We ran GGA-PBEsol on Sn6Ge7Pb3 [Pm] (at 2 GPa) and found that its cell volume per atom is 29.0 A^3/atom.